[GGA-PBEsol] trigonal IrPbRbH6 [No. 156]: mean atomic volume = 14 A^3/atom
[DFT-LDA] CsMgBiBr6 [P312]: min. optical phonon freq. at Γ (imag. as negative) = 19.66 cm⁻¹
[DD-RSH-CAM] α-SnS, (100) in-plane biaxial strain of +1% (remark: doubtful: the result may owe much to the strain of another method's geometry): calculated band-gap energy = 1.5 eV; vs observed: unstrained SnS (herzenbergite, Pnma): band gap 1.1 eV (indirect)
[DFT-LDA] orthorhombic BiLiRb2 [No. 63], (001) in-plane biaxial strain of +2%: E_strained − E_unstrained = 2.363 meV per atom, avg. in-plane stress (+ = tension) = 0.520 GPa
[DFT-LDA] famatinite-type Cu3AsSe4, uniaxial strain ∥ [001]: +1.6%: average DOS within approximately ±0.2 eV of the Fermi level = 0.338 states/eV per atom, E_strained − E_unstrained = 0.755 meV per atom, uniaxial stress (tension positive) = 0.732 GPa
[r2SCAN meta-GGA] Cd8S7Se [P3m1]: density = 4.837 g cm⁻³, average distance from each atom to its closest neighbor = 2.553 Å, cell length a = 4.182 Å, unit cell dimension c = 27.27 Å, Cd-site bond length averaged over the 4 nearest neighbours = 2.560 Å
[PET-OMat-S (machine-learned potential)] cubic PtNiNb6 [No. 200]: ΔE_f = -0.2 eV per atom
[GGA-PBEsol] monoclinic Bi3Pb6IBr2 [No. 12] (remark: without LO-TO splitting): top zone-centre optical mode = 100 cm⁻¹